DFT results

harmonic transition-state theory on RPBE//rev-vdW-DF2 predicts that NH$_{3}$* + F* → NH$_{2}$* + HF* on Mo(110) has a log10 of the forward rate constant in s⁻¹ (200 °C, per site at unit coverages) of 2.6, a log10 of the forward rate constant in s⁻¹ (300 °C, per site at unit coverages) of 4.3, a log10 of the forward rate constant in s⁻¹ (400 °C, per site at unit coverages) of 5.5 and a log10 of the backward rate constant in s⁻¹ (300 °C, per site at unit coverages) of 10.3.

harmonic transition-state theory on rev-vdW-DF2 gives the reaction Ni(acac)* → Ni(CH3C(O)CHC(CH2)O)* + H* on Ni(111) (acac: acetylacetonate) (remark: this method missed its lab check on barriers) a log10 of the forward rate constant in s⁻¹ (200 °C) of 8.8, a log10 of the forward rate constant in s⁻¹ (300 °C) of 9.4, a log10 of the forward rate constant in s⁻¹ (400 °C) of 9.8 and a log10 of the backward rate constant in s⁻¹ (300 °C, per site at unit coverages) of 7.1.